At the PBEsol + Landauer transport level, the hcp Ru (101̄1)[12̄10] symmetrical tilt grain boundary containing Ti (substituted for Ru, areal solute concentration 2.53 atoms/nm²) (remark: the same calculation in r2SCAN missed its lab check on pure metals' clean boundaries; may not be converged) shows a solute-induced increase in specific grain boundary resistance of 0.147 fΩ m², an areal resistance of 0.430 fΩ m², a 1 − T̄ (T̄ = mean electron transmission probability) of 41.0 % and a conductance per area from the Landauer formula of 0.9535 ×10¹⁵ S/m².

According to LAK + Landauer transport, O interstitial at the asymmetric Σ75 (3 4̄ 0)/(2 1̄1 10) grain boundary in bcc Mo (52.2°) (MLIP stability rank 1/142 (rank 1 most stable), solute coverage 0.67 atoms/nm²) (remark: the same calculation in r2SCAN missed its lab check on pure metals' clean boundaries) has a solute-induced increase in specific grain boundary resistance of 0.010 fΩ m², an areal resistance of 1.01 fΩ m², a mean electron reflectance with the (3 4̄ 0) grain as the incident side of 53.8 %, a mean electron reflectance with the (2 1̄1 10) grain as the incident side of 53.1 % and a conductance per area from the Landauer formula of 0.5293 ×10¹⁵ S/m².

According to PBEsol + Landauer transport, N solute at the fcc Rh Σ3 (111)[11̄0] STGB (coherent twin) (solute in interstitial positions, 5.33 per nm² of boundary area) (remark: the same calculation in r2SCAN missed its lab check on pure metals' clean boundaries; the solute hardly binds there; the solute's site lies off the boundary plane; may not be converged) has a solute-induced increase in specific grain boundary resistance of 0.225 fΩ m², an areal resistance of 0.303 fΩ m², a 1 − T̄ (T̄ = mean electron transmission probability) of 40.0 % and a conductance per area from the Landauer formula of 1.321 ×10¹⁵ S/m².

According to r2SCAN + Landauer transport, C at the Σ11 (113)[1-10] symmetric tilt grain boundary in fcc Ir (interstitial, 8.16 solute atoms per nm²) (remark: this method missed its lab check on pure metals' clean boundaries) has a solute-induced increase in specific grain boundary resistance of 0.385 fΩ m², an areal resistance of 0.671 fΩ m², a 1 − T̄ (T̄ = mean electron transmission probability) of 57.8 % and a conductance per area from the Landauer formula of 0.8609 ×10¹⁵ S/m².

At the r2SCAN + Landauer transport level, Σ3 (112)[11̄0] symmetric tilt grain boundary of CsCl-structured RuAl with substitutional P on Al sites (GB solute coverage = 4.59 atoms nm⁻²) (remark: this method missed its lab check on pure metals' clean boundaries; the solute hardly binds there; the solute's site lies off the boundary plane; may not be converged) shows a solute-induced increase in specific grain boundary resistance of 0.196 fΩ m², an areal resistance of 0.852 fΩ m², a 1 − T̄ (T̄ = mean electron transmission probability) of 53.8 % and a conductance per area from the Landauer formula of 0.6316 ×10¹⁵ S/m².

At the r2SCAN + Landauer transport level, O solute at the Cu Σ5(310)[001] STGB (fcc) (solute in interstitial positions, 2.47 per nm² of boundary area) (remark: this method missed its lab check on pure metals' clean boundaries) shows a solute-induced increase in specific grain boundary resistance of 0.325 fΩ m², an areal resistance of 0.478 fΩ m², a 1 − T̄ (T̄ = mean electron transmission probability) of 35.4 % and a conductance per area from the Landauer formula of 0.7397 ×10¹⁵ S/m².

According to PBEsol + Landauer transport, B substituting for Si at the Σ3 (112)[1-10] symmetric tilt grain boundary in fluorite CoSi2 (GB solute coverage = 2.89 atoms nm⁻²) (remark: the same calculation in r2SCAN missed its lab check on pure metals' clean boundaries; may not be converged) has a solute-induced increase in specific grain boundary resistance of 0.24 fΩ m², an areal resistance of 1.85 fΩ m², a 1 − T̄ (T̄ = mean electron transmission probability) of 60.2 % and a conductance per area from the Landauer formula of 0.3258 ×10¹⁵ S/m².

At the PBEsol + Landauer transport level, substitutional P on Ti sites at the (113) twin boundary in C54 TiSi₂ (2.79 at./nm² of solute, a < b < c) (remark: the same calculation in r2SCAN missed its lab check on pure metals' clean boundaries; may not be converged) shows a solute-induced increase in specific grain boundary resistance of 0.73 fΩ m², an areal resistance of 2.39 fΩ m², a 1 − T̄ (T̄ = mean electron transmission probability) of 58.9 % and a conductance per area from the Landauer formula of 0.2464 ×10¹⁵ S/m².

According to PBEsol + Landauer transport, Σ3 (112)[11̄0] symmetric tilt grain boundary of CsCl-structured NiAl with substitutional Mg on Ni sites (GB solute coverage = 1.24 atoms nm⁻²) (remark: the same calculation in r2SCAN missed its lab check on pure metals' clean boundaries; may not be converged) has a solute-induced increase in specific grain boundary resistance of 0.035 fΩ m², an areal resistance of 0.315 fΩ m², a 1 − T̄ (T̄ = mean electron transmission probability) of 24.9 % and a conductance per area from the Landauer formula of 0.7893 ×10¹⁵ S/m².

At the LAK + Landauer transport level, interstitial N at the (211) twin boundary in θ-CuAl2 (GB solute coverage = 2.71 atoms nm⁻²) (remark: the same calculation in r2SCAN missed its lab check on pure metals' clean boundaries; may include another fault beside the boundary; may not be converged) shows a solute-induced increase in specific grain boundary resistance of 0.118 fΩ m², an areal resistance of 1.07 fΩ m², a 1 − T̄ (T̄ = mean electron transmission probability) of 49.8 % and a conductance per area from the Landauer formula of 0.4675 ×10¹⁵ S/m².

According to LAK + Landauer transport, Mo substituting for Ni at the (110) twin boundary in MnP-type NiSi (1.47 solute atoms per nm²) (remark: the same calculation in r2SCAN missed its lab check on pure metals' clean boundaries; may not be converged) has a solute-induced increase in specific grain boundary resistance of 0.43 fΩ m², an areal resistance of 1.62 fΩ m², a 1 − T̄ (T̄ = mean electron transmission probability) of 49.3 % and a conductance per area from the Landauer formula of 0.3040 ×10¹⁵ S/m².